First-principles data

HSE06 hybrid DFT run on HgInAt₄ (I4̄) (remark: doubtful: it includes the strain energy of another functional's geometry) finished: enthalpy of formation = -0.65 eV/atom